{"compound": "In5Ga3P4As4", "space_group": "Cm, monoclinic", "method": "PBEsol", "enthalpy of mixing ΔH_mix from the Pmc21 end members In2PAs and Ga2PAs [meV atom⁻¹]": 22.83}